Calculated properties

Task: estimate the PET-OMAD-S (machine-learned potential) result for SnCdS2 (space group P4/mmm) (+3% uniaxial strain along [100]).
Answer: energy difference ΔE with respect to the unstrained lattice 3.464 meV per atom and uniaxial stress σ (positive in tension) 1.727 GPa

Q: What does DFT (PBE) give for ordered Mg0.75Zn0.25O (space group Cmmm, orthorhombic) (+2.4% biaxial (001) strain at constant perpendicular cell length)?
A: The energy difference ΔE with respect to the unstrained lattice is 12.62 meV per atom and the direction-averaged in-plane stress σip (positive for tension) is 8.189 GPa.

Task: estimate the DFT (r2SCAN) result for ordered Hg0.25Zn0.75S (space group P-4m2, tetragonal) (biaxial ε∥ = -1.2%, (001) plane).
Answer: energy difference ΔE with respect to the unstrained lattice 1.505 meV per atom and direction-averaged in-plane stress σip (positive for tension) -0.968 GPa

Q: What does PET-MAD-S 1.6 (machine-learned potential) give for a freestanding sheet of Zr2Sn2SSe7 (-1.2% in-plane uniaxial strain perpendicular to the shortest lattice vector)?
A: The energy difference ΔE with respect to the unstrained lattice is 1.048 meV per atom and the in-plane uniaxial stress (+ tensile, − compressive) is -0.649 N/m.

Task: estimate the PET-MAD-S 1.6 (machine-learned potential) result for WC-type WN (+3.6% [1-100] uniaxial strain).
Answer: energy difference ΔE with respect to the unstrained lattice 15.47 meV per atom and uniaxial stress σ (positive in tension) 12.96 GPa

Q: What does DFT (PBEsol) give for Au4InBi (space group R3, rhombohedral) (-3% [0001] uniaxial strain) (remark: doubtful)?
A: The energy difference ΔE with respect to the unstrained lattice is 3.286 meV per atom.

Q: What does PET-OMAD-S (machine-learned potential) give for β-cristobalite SiO2 (space group I-42d, tetragonal) (biaxial ε∥ = +0.5%, (001) plane)?
A: The energy difference ΔE with respect to the unstrained lattice is 0.091 meV per atom and the direction-averaged in-plane stress σip (positive for tension) is 0.194 GPa.

Task: estimate the PET-OMat-S (machine-learned potential) result for Co4Ag (space group C2, monoclinic) (sheared by +4.5% between the [100] and [010] axes).
Answer: energy difference ΔE with respect to the unstrained lattice 4.544 meV per atom and shear stress τ 2.590 GPa

Task: estimate the DFT (PBEsol) result for MgTiS3 (space group P1, triclinic) (sheared by +1.5% between the [100] and [010] axes).
Answer: energy difference ΔE with respect to the unstrained lattice 0.413 meV per atom and shear stress τ 0.443 GPa

Q: What does MACE-MPA-0 (machine-learned potential) give for orthorhombic NiSi (space group Pnma, orthorhombic) (sheared by +2.25% between the [100] and [001] axes)?
A: The energy difference ΔE with respect to the unstrained lattice is 2.488 meV per atom and the shear stress τ is 2.924 GPa.

Q: What does hybrid DFT (HSE06) give for AlBN2 (space group P3m1, trigonal) (biaxial ε∥ = -3.6%, (0001) plane) (remark: doubtful: it includes the strain energy of another functional's geometry)?
A: The energy difference ΔE with respect to the unstrained lattice is 22.92 meV per atom.

Q: What does PET-OMat-S (machine-learned potential) give for a freestanding sheet of TiZrPTe2 (+1.2% in-plane uniaxial strain perpendicular to the shortest lattice vector)?
A: The energy difference ΔE with respect to the unstrained lattice is 1.000 meV per atom and the in-plane uniaxial stress (+ tensile, − compressive) is 1.073 N/m.

Task: estimate the DFT (PBEsol) result for Fe4Co3Ni (space group Pmm2, orthorhombic) (+2% biaxial (010) strain at constant perpendicular cell length) (remark: doubtful).
Answer: energy difference ΔE with respect to the unstrained lattice 12.62 meV per atom

Task: estimate the DFT (PBEsol) result for FeCoPt (space group C2/m, monoclinic) (biaxial ε∥ = +3%, (100) plane) (remark: doubtful).
Answer: energy difference ΔE with respect to the unstrained lattice 25.78 meV per atom

Task: estimate the DFT (PBE) result for ordered NaBr0.25Cl0.75 (space group Pm-3m, cubic) (biaxial ε∥ = +1.5%, (001) plane).
Answer: energy difference ΔE with respect to the unstrained lattice 1.113 meV per atom and direction-averaged in-plane stress σip (positive for tension) 0.689 GPa

Q: What does CHGNet 0.3.0 (machine-learned potential) give for rosiaite-type CaSb2O6 (biaxial ε∥ = +2.4%, (10-10) plane)?
A: The energy difference ΔE with respect to the unstrained lattice is 6.207 meV per atom and the direction-averaged in-plane stress σip (positive for tension) is 2.900 GPa.

Q: What does GFN1-xTB (tight binding) give for Ga3AlO6 (space group Cm) (-1% biaxial strain in the (010) plane)?
A: The energy difference ΔE with respect to the unstrained lattice is 1.746 meV per atom and the direction-averaged in-plane stress σip (positive for tension) is -2.566 GPa.

Q: What does PW91 give for InAlAsSb (space group Pmm2, orthorhombic) (biaxial ε∥ = +2.4%, (001) plane)?
A: The energy difference ΔE with respect to the unstrained lattice is 7.434 meV per atom and the direction-averaged in-plane stress σip (positive for tension) is 1.651 GPa.

Task: estimate the WC result for ZnSiN2 (space group P3m1, trigonal) (+1% [0001] uniaxial strain).
Answer: energy difference ΔE with respect to the unstrained lattice 1.065 meV per atom and uniaxial stress σ (positive in tension) 3.555 GPa

Q: What does DFT (PBE) give for zinc-blende InAs (-1.5% [111] uniaxial strain)?
A: The energy difference ΔE with respect to the unstrained lattice is 1.602 meV per atom and the uniaxial stress σ (positive in tension) is -1.172 GPa.

Task: estimate the PET-OMat-S (machine-learned potential) result for Ti2Mo2CN (space group Imm2, orthorhombic) (biaxial ε∥ = +1.6%, (100) plane).
Answer: energy difference ΔE with respect to the unstrained lattice 8.177 meV per atom and direction-averaged in-plane stress σip (positive for tension) 6.461 GPa

Q: What does PET-OMat-S (machine-learned potential) give for ordered Zr0.25Ti0.75O2 (space group C222, orthorhombic) (-0.8% [001] uniaxial strain)?
A: The energy difference ΔE with respect to the unstrained lattice is 0.327 meV per atom and the uniaxial stress σ (positive in tension) is -1.087 GPa.

Q: What does SevenNet-l3i5 (machine-learned potential) give for AlCu (space group P-6m2) (+1.6% biaxial strain in the (0001) plane)?
A: The energy difference ΔE with respect to the unstrained lattice is 3.083 meV per atom and the direction-averaged in-plane stress σip (positive for tension) is 2.189 GPa.

Q: What does DFT (PBEsol) give for Li2SnN2 (space group P-3m1, trigonal) (sheared by +2.25% between the [0001] and [1-100] axes)?
A: The energy difference ΔE with respect to the unstrained lattice is 1.446 meV per atom and the shear stress τ is 2.054 GPa.